Simulation summary

* RbAcS2 [R-3m]: r²SCAN+rVV10 formation energy relative to the convex hull 0.0 meV per atom, cohesive energy (E_coh) 4.89 eV/atom, crystal density 4.81 g/cc, spin-orbit-corrected formation energy per atom -2.182 eV/atom
* ScHfSn4 [Amm2]: r2SCAN meta-GGA N(EF) with SOC 0.32 per eV per atom
* monoclinic Mn₂CdCl₆ [C2/m]: HSE06 hybrid DFT maximum magnitude of the atomic-sphere moment μ(Mn) 4.51 μ_B
* VCuZn6 [P4/mmm]: r2SCAN meta-GGA formation energy per atom 0.0 eV/atom